- orthorhombic BaAgAuS2 (Cmme, No. 67): r2SCAN+SOC electron effective mass 0.50 m_e
- AgCN (P6mm): mTASK electron effective mass 0.48 m_e
- trigonal CdBe5S4Te2 (P3m1, No. 156): TASK electron effective mass 0.65 m_e
- rhombohedral InGaS2 (R3m, No. 160): TASK (remark: doubtful) electron effective mass 0.27 m_e
- tetragonal Cs2ZnF4 (I4/mmm, No. 139): DFT (r2SCAN) electron effective mass 0.46 m_e
- rhombohedral Pb3Zn2Se5 (R3m, No. 160): rVV10 electron effective mass 0.18 m_e
- rhombohedral Cd3ZnS2Te2 (R3m, No. 160): DFT (r2SCAN) electron effective mass 0.12 m_e
- monoclinic Ca2Zn2SeTe3 (Cm, No. 8): hybrid DFT (HSE06) electron effective mass 0.25 m_e
- tetragonal Cs2BaCl4 (I4/mmm, No. 139): hybrid DFT (HSE06) electron effective mass 0.46 m_e
- monoclinic Ag2B2SeTe3 (C2, No. 5): HISS electron effective mass 0.31 m_e
- tetragonal K2AlInTe4 (I-42m, No. 121): DFT (PBEsol) electron effective mass 0.31 m_e
- YCuMo2O8 (P-1): DFT (PBEsol) electron effective mass 1.34 m_e